Calculated properties

MoTe$_{2}$ in P$\bar{6}$m2, external pressure of 2 GPa / rev-vdW-DF2 / calculated band gap 0.61 eV [lab value: MoTe2 (2H, P63/mmc) at ambient pressure: band gap 1.0 eV (bulk, indirect)]
La$_{3}$Ag$_{4}$SbO$_{4}$S$_{4}$ in I4mm / HSE06 / calculated band gap 2.69 eV
Pt$_{5}$Co in Amm2 / HSE06 / calculated band gap 0.00 eV
V$_{3}$TaMo$_{2}$C$_{4}$ in P$\bar{3}$m1 / HSE06 / calculated band gap 0.00 eV